Computed values

crystal  space group  functional  result
Zn4OF6  P63mc  r²SCAN  electron density of states mass 0.37 m_e; effective density of conduction states at 300 K 5.7e+18 per cm³; distance to the next conduction band 4.02 eV; hole mass 3.9 m_e; hole density of states mass 5.6 m_e; effective density of valence states at 300 K 3.3e+20 per cm³
Ruddlesden–Popper SrNd2Al2O7  -  r²SCAN  electron density of states mass 0.60 m_e; effective density of conduction states at 300 K 1.2e+19 per cm³; distance to the next conduction band 1.63 eV; hole mass 1.4 m_e; hole density of states mass 3.2 m_e; effective density of valence states at 300 K 1.4e+20 per cm³
C16H12ClNO2S  Cc  r2SCAN+rVV10  electron density of states mass 11 m_e; effective density of conduction states at 300 K 9.6e+20 per cm³; distance to the next conduction band 0.00 eV; hole mass 9.0 m_e; hole density of states mass 9.5 m_e; effective density of valence states at 300 K 7.3e+20 per cm³
chalcopyrite GaAs0.5P0.5  -  r²SCAN  electron density of states mass 0.41 m_e; effective density of conduction states at 300 K 6.6e+18 per cm³; distance to the next conduction band 0.00 eV; hole mass 0.40 m_e; hole density of states mass 1.0 m_e; effective density of valence states at 300 K 2.6e+19 per cm³
Na2AcNpCl8  P2/m  r2SCAN+rVV10  electron density of states mass 6.1 m_e; effective density of conduction states at 300 K 3.8e+20 per cm³; distance to the next conduction band of its spin 0.02 eV; distance to the conduction bottom of the other spin 0.80 eV; hole mass 9.4 m_e; hole density of states mass 5.6 m_e
BaGdAgSeS2  Cmcm  r2SCAN+rVV10  electron density of states mass 1.0 m_e; effective density of conduction states at 300 K 2.5e+19 per cm³; distance to the next conduction band of its spin 0.21 eV; hole mass 0.90 m_e; hole density of states mass 1.1 m_e; effective density of valence states at 300 K 2.8e+19 per cm³
Ac2MgTiS6  C2/m  r²SCAN  electron density of states mass 1.8 m_e; effective density of conduction states at 300 K 5.9e+19 per cm³; distance to the next conduction band 0.12 eV; hole mass 0.55 m_e; hole density of states mass 0.77 m_e; effective density of valence states at 300 K 1.7e+19 per cm³
AgSbF6  R-3  r²SCAN  electron density of states mass 0.64 m_e; effective density of conduction states at 300 K 1.3e+19 per cm³; distance to the next conduction band 4.16 eV; hole mass 12 m_e; hole density of states mass 30 m_e; effective density of valence states at 300 K 4e+21 per cm³
C16H24Br2N4O2S2  P-1  r2SCAN+rVV10  electron density of states mass 4.6 m_e; effective density of conduction states at 300 K 2.5e+20 per cm³; distance to the next conduction band 0.09 eV; hole mass 3.7 m_e; hole density of states mass 5.1 m_e; effective density of valence states at 300 K 2.9e+20 per cm³
C6H8N2O4  P21/c  r2SCAN+rVV10  electron density of states mass 11 m_e; effective density of conduction states at 300 K 8.7e+20 per cm³; distance to the next conduction band 0.00 eV; hole mass 5.2 m_e; hole density of states mass 5.4 m_e; effective density of valence states at 300 K 3.2e+20 per cm³
paramelaconite (Cu4O3)  -  r²SCAN  electron density of states mass 3.0 m_e; effective density of conduction states at 300 K 1.3e+20 per cm³; distance to the next conduction band of its spin 0.18 eV; hole mass 1.8 m_e; hole density of states mass 2.8 m_e; effective density of valence states at 300 K 1.1e+20 per cm³
RbKCdCl4  I4mm  r2SCAN+rVV10  electron density of states mass 0.53 m_e; effective density of conduction states at 300 K 9.7e+18 per cm³; distance to the next conduction band 1.90 eV; hole mass 1.9 m_e; hole density of states mass 4.7 m_e; effective density of valence states at 300 K 2.5e+20 per cm³
C8H10N4Se2  C2/c  r2SCAN+rVV10  electron density of states mass 5.4 m_e; effective density of conduction states at 300 K 3.1e+20 per cm³; distance to the next conduction band 0.00 eV; hole mass 1.4 m_e; hole density of states mass 1.6 m_e; effective density of valence states at 300 K 4.9e+19 per cm³
WMoSe2S2  P-6m2  r2SCAN+rVV10  electron density of states mass 1.5 m_e; effective density of conduction states at 300 K 4.8e+19 per cm³; distance to the next conduction band 0.58 eV; hole mass 0.80 m_e; hole density of states mass 0.80 m_e; effective density of valence states at 300 K 1.8e+19 per cm³
CaNbO2N  P21/c  r²SCAN  electron density of states mass 0.72 m_e; effective density of conduction states at 300 K 1.5e+19 per cm³; distance to the next conduction band 0.00 eV; hole mass 0.63 m_e; hole density of states mass 1.6 m_e; effective density of valence states at 300 K 4.9e+19 per cm³
C24H28B2N16O2Sr  P-1  r2SCAN+rVV10  electron density of states mass 10 m_e; effective density of conduction states at 300 K 7.9e+20 per cm³; distance to the next conduction band 0.00 eV; hole mass 5.1 m_e; hole density of states mass 4.3 m_e; effective density of valence states at 300 K 2.3e+20 per cm³
RbTeF5  Pnma  r²SCAN  electron density of states mass 1.5 m_e; effective density of conduction states at 300 K 4.8e+19 per cm³; distance to the next conduction band 0.00 eV; hole mass 36 m_e; hole density of states mass 22 m_e; effective density of valence states at 300 K 2.6e+21 per cm³
W2SeS3  P-6m2  r2SCAN+rVV10  electron density of states mass 2.2 m_e; effective density of conduction states at 300 K 8.1e+19 per cm³; distance to the next conduction band 0.00 eV; hole mass 0.74 m_e; hole density of states mass 0.77 m_e; effective density of valence states at 300 K 1.7e+19 per cm³
LaCrTe3  Pnma  r2SCAN+rVV10  electron density of states mass 3.3 m_e; effective density of conduction states at 300 K 1.5e+20 per cm³; distance to the next conduction band of its spin 0.00 eV; hole mass 0.54 m_e; hole density of states mass 0.81 m_e; effective density of valence states at 300 K 1.8e+19 per cm³
2H-NbS2  P63/mmc  r2SCAN+rVV10  electron density of states mass 6.0 m_e; effective density of conduction states at 300 K 3.7e+20 per cm³; distance to the next conduction band of its spin 0.00 eV; hole mass 2.8 m_e; hole density of states mass 5.0 m_e; effective density of valence states at 300 K 2.8e+20 per cm³
CsHg2VBr8  P-1  r2SCAN+rVV10  electron density of states mass 14 m_e; effective density of conduction states at 300 K 1.4e+21 per cm³; distance to the next conduction band of its spin 0.81 eV; hole mass 7.4 m_e; hole density of states mass 4.6 m_e; effective density of valence states at 300 K 2.5e+20 per cm³
K2NaPuBr6  P21/c  r2SCAN+rVV10  electron density of states mass 16 m_e; effective density of conduction states at 300 K 1.7e+21 per cm³; distance to the next conduction band of its spin 0.00 eV; distance to the conduction bottom of the other spin 1.66 eV; hole density of states mass 23 m_e; effective density of valence states at 300 K 2.7e+21 per cm³
CaTe  P63/mmc  r2SCAN+rVV10  electron density of states mass 1.2 m_e; effective density of conduction states at 300 K 3.2e+19 per cm³; distance to the next conduction band 1.19 eV; hole mass 0.51 m_e; hole density of states mass 0.80 m_e; effective density of valence states at 300 K 1.8e+19 per cm³
RbGd3F10  P63mc  r²SCAN  electron density of states mass 38 m_e; effective density of conduction states at 300 K 5.9e+21 per cm³; distance to the next conduction band of its spin 0.00 eV; hole mass 37 m_e; hole density of states mass 13 m_e; effective density of valence states at 300 K 1.2e+21 per cm³